DFT results

r2SCAN run on Ag1 La2 Ni4 Si3 [P-4m2] finished: plasma frequency = 3.99 eV, rms Fermi velocity = 3.87 ×10⁵ m/s, resistivity times mean free path = 13.0 ×10⁻¹⁶ Ω m², lowest plasma frequency = 2.76 eV, highest plasma frequency = 4.48 eV, resistivity times mean free path along best axis = 10.4 ×10⁻¹⁶ Ω m²
r2SCAN run on Ge2 Ru1 Ti2 [P4/mbm] finished: plasma frequency = 2.41 eV, rms Fermi velocity = 2.79 ×10⁵ m/s, resistivity times mean free path = 24.8 ×10⁻¹⁶ Ω m², lowest plasma frequency = 2.05 eV, highest plasma frequency = 2.99 eV, resistivity times mean free path along best axis = 16.7 ×10⁻¹⁶ Ω m²
r2SCAN run on Al1 C2 Hf4 N1 [P63/mmc] finished: plasma frequency = 3.75 eV, rms Fermi velocity = 4.59 ×10⁵ m/s, resistivity times mean free path = 16.6 ×10⁻¹⁶ Ω m², lowest plasma frequency = 3.14 eV, highest plasma frequency = 4.02 eV, resistivity times mean free path along best axis = 14.3 ×10⁻¹⁶ Ω m²
r2SCAN run on ZrRhSi [P21/m] finished: plasma frequency = 2.74 eV, rms Fermi velocity = 2.82 ×10⁵ m/s, resistivity times mean free path = 20.3 ×10⁻¹⁶ Ω m², lowest plasma frequency = 1.54 eV, highest plasma frequency = 4.07 eV, resistivity times mean free path along best axis = 10.1 ×10⁻¹⁶ Ω m²
r2SCAN run on Ga2 In1 Ir5 Y2 [P4/mbm] finished: plasma frequency = 3.84 eV, rms Fermi velocity = 4.80 ×10⁵ m/s, resistivity times mean free path = 17.8 ×10⁻¹⁶ Ω m², lowest plasma frequency = 2.65 eV, highest plasma frequency = 5.50 eV, resistivity times mean free path along best axis = 9.76 ×10⁻¹⁶ Ω m²
r2SCAN run on ScCu6Al [Pm-3] finished: plasma frequency = 4.12 eV, rms Fermi velocity = 6.36 ×10⁵ m/s, resistivity times mean free path = 20.3 ×10⁻¹⁶ Ω m²
r2SCAN run on Cu3 Ni4 Rh2 [C2/m] finished: plasma frequency = 4.55 eV, rms Fermi velocity = 3.12 ×10⁵ m/s, resistivity times mean free path = 10.4 ×10⁻¹⁶ Ω m², lowest plasma frequency = 4.23 eV, highest plasma frequency = 4.86 eV, resistivity times mean free path along best axis = 9.79 ×10⁻¹⁶ Ω m²
r2SCAN run on Ag5 Am1 Ba2 S6 [C2/m] finished: plasma frequency = 0.46 eV, rms Fermi velocity = 1.13 ×10⁵ m/s, resistivity times mean free path = 319 ×10⁻¹⁶ Ω m², lowest plasma frequency = 0.27 eV, highest plasma frequency = 0.66 eV, resistivity times mean free path along best axis = 179 ×10⁻¹⁶ Ω m²
r2SCAN run on ordered Sr0.5Ca0.5Pt4B [P6/mmm] finished: plasma frequency = 4.27 eV, rms Fermi velocity = 5.20 ×10⁵ m/s, resistivity times mean free path = 14.9 ×10⁻¹⁶ Ω m², lowest plasma frequency = 3.63 eV, highest plasma frequency = 5.32 eV, resistivity times mean free path along best axis = 10.3 ×10⁻¹⁶ Ω m²
r2SCAN run on Ca1 In3 [P63/mmc] finished: plasma frequency = 5.56 eV, rms Fermi velocity = 8.96 ×10⁵ m/s, resistivity times mean free path = 15.3 ×10⁻¹⁶ Ω m², lowest plasma frequency = 5.40 eV, highest plasma frequency = 5.85 eV, resistivity times mean free path along best axis = 13.9 ×10⁻¹⁶ Ω m²
r2SCAN run on Ag1 Zn15 [P-6m2] finished: plasma frequency = 7.17 eV, rms Fermi velocity = 12.5 ×10⁵ m/s, resistivity times mean free path = 12.8 ×10⁻¹⁶ Ω m², lowest plasma frequency = 6.89 eV, highest plasma frequency = 7.70 eV, resistivity times mean free path along best axis = 11.1 ×10⁻¹⁶ Ω m²
r2SCAN run on Ag1 S4 Sr1 Te2 [I-42m] finished: plasma frequency = 2.83 eV, rms Fermi velocity = 5.72 ×10⁵ m/s, resistivity times mean free path = 36.3 ×10⁻¹⁶ Ω m², lowest plasma frequency = 2.59 eV, highest plasma frequency = 3.26 eV, resistivity times mean free path along best axis = 26.6 ×10⁻¹⁶ Ω m²
r2SCAN run on Ag2 Au1 Sr8 [C2/m] finished: plasma frequency = 2.42 eV, rms Fermi velocity = 3.39 ×10⁵ m/s, resistivity times mean free path = 30.4 ×10⁻¹⁶ Ω m², lowest plasma frequency = 2.03 eV, highest plasma frequency = 2.81 eV, resistivity times mean free path along best axis = 23.3 ×10⁻¹⁶ Ω m²
r2SCAN run on ordered Mg0.5Zn0.5Zr [Cm] finished: plasma frequency = 3.18 eV, rms Fermi velocity = 3.12 ×10⁵ m/s, resistivity times mean free path = 16.1 ×10⁻¹⁶ Ω m², lowest plasma frequency = 2.91 eV, highest plasma frequency = 3.57 eV, resistivity times mean free path along best axis = 13.7 ×10⁻¹⁶ Ω m²
r2SCAN+rVV10 run on InBi3 [C222] finished: plasma frequency = 7.28 eV, rms Fermi velocity = 11.2 ×10⁵ m/s, resistivity times mean free path = 11.1 ×10⁻¹⁶ Ω m², lowest plasma frequency = 7.01 eV, highest plasma frequency = 7.57 eV, resistivity times mean free path along best axis = 10.7 ×10⁻¹⁶ Ω m²
r2SCAN run on Al1 Ca1 Zn3 [I4mm] finished: plasma frequency = 6.67 eV, rms Fermi velocity = 9.13 ×10⁵ m/s, resistivity times mean free path = 10.5 ×10⁻¹⁶ Ω m², lowest plasma frequency = 6.51 eV, highest plasma frequency = 6.98 eV, resistivity times mean free path along best axis = 10.4 ×10⁻¹⁶ Ω m²